SnZr$_2$MoS$_8$ in C2/m, No. 12 | DFT-r2SCAN | density of states N(E) averaged over approximately E$_F$ ± 0.4 eV 0.373 states/eV per atom
Rb$_5$Co$_2$O$_4$ in P$\bar{1}$, No. 2, $\mathrm{Ni_{Co}}$ (3-fold site), site fraction 1/8 | DFT-HSE06 (remark: doubtful) | computed largest gap near E$_F$ 2.032 eV
FrCuO$_2$(100) surface in Cmcm, No. 63, 8.2 Å slab | DFT-HSE06 | computed minimum direct band gap 3.064 eV
BaZn$_3$Ga$_4$ in P4/mmm, No. 123, $\mathrm{Pb_{Ga}}$, site fraction 1/16 | DFT-r2SCAN | density of states N(E) averaged over approximately E$_F$ ± 0.4 eV 0.336 states/eV per atom
TaHfS2Se2 in No. 10 | r2SCAN+D3(BJ) | V/N 22.1 A^3/atom
Zr2Ti2Zn2GaSi in C222 | PET-MAD-S 1.6 (machine-learned potential) | V/N 16.6 A^3/atom
CuNi$_2$Au$_3$Ag$_3$In$_6$ in R3, No. 146 | DFT-PBEsol | E$_f$ -0.07 eV per atom
ordered Mg$_{0.2}$Cd$_{0.8}$S$_{0.6}$Te$_{0.4}$(100) surface in I$\bar{4}$m2, No. 119, 8.6 Å slab | AM05 | EA 3.87 eV